{"compound": "the product complex of the gas-phase protolysis Nb(N(CH3)2)5 + CH3OH → Nb(N(CH3)2)4(CH3O) + HN(CH3)2", "system": "singlet", "method": "ωB97M-V//ωB97X-D3(BJ)", "remark": "not checked against measurements", "298 K enthalpy referenced to the isolated reactants [kJ mol⁻¹]": -107.4}
{"compound": "exit-channel complex of the gas-phase CoCl2 + Al(C2H5)3 → Co(C2H5)Cl + Al(C2H5)2Cl ligand exchange", "system": "quartet", "method": "r²SCAN-D4//ωB97X-D3(BJ)", "remark": "not checked against measurements", "298 K enthalpy referenced to the isolated reactants [kJ mol⁻¹]": -176.2}
{"compound": "encounter complex for gas-phase conversion of TaBr5 and SiH(CH3)3 into TaHBr4 and SiBr(CH3)3 by ligand exchange", "system": "singlet", "method": "PBE0-D3(BJ)//ωB97X-D3(BJ)", "remark": "not checked against measurements", "298 K enthalpy referenced to the isolated reactants [kJ mol⁻¹]": -54.4}
{"compound": "the reactant complex of the gas-phase insertion MoOCl3 + SiF2 → MoO(SiClF2)Cl2", "system": "doublet", "method": "PBE0-D3(BJ)//ωB97X-D3(BJ)", "remark": "not checked against measurements", "298 K enthalpy referenced to the isolated reactants [kJ mol⁻¹]": -48.7}
{"compound": "reactant complex of the gas-phase ligand exchange TiH(N(CH3)2)2Cl + SiH4 → TiH2(N(CH3)2)2 + SiH3Cl", "system": "singlet", "method": "PW6B95-D3(BJ)//ωB97X-D3(BJ)", "remark": "not checked against measurements", "298 K enthalpy referenced to the isolated reactants [kJ mol⁻¹]": -8.2}
{"compound": "product complex of the gas-phase ligand exchange WO2Cl2 + Al(N(CH3)2)3 → WO2(N(CH3)2)Cl + Al(N(CH3)2)2Cl", "system": "singlet", "method": "PW6B95-D3(BJ)//ωB97X-D3(BJ)", "remark": "not checked against measurements", "298 K enthalpy referenced to the isolated reactants [kJ mol⁻¹]": -249.6}
{"compound": "encounter complex for gas-phase conversion of InH2Cl and AlH3 into InH3 and AlH2Cl by ligand exchange", "system": "singlet", "method": "PW6B95-D3(BJ)//ωB97X-D3(BJ)", "remark": "not checked against measurements", "298 K enthalpy referenced to the isolated reactants [kJ mol⁻¹]": -98.0}
{"compound": "the reactant complex of the gas-phase protolysis WOCl3F + HF → WOCl2F2 + HCl", "system": "singlet", "method": "r²SCAN-D4//ωB97X-D3(BJ)", "remark": "not checked against measurements", "298 K enthalpy referenced to the isolated reactants [kJ mol⁻¹]": -32.9}